Computed values

Q: What does HSE give for a neutral Al vacancy in Ga5Al2As7 (Imm2) (28-atom cell)?
A: The calculated HOMO-LUMO gap is 0.000 eV.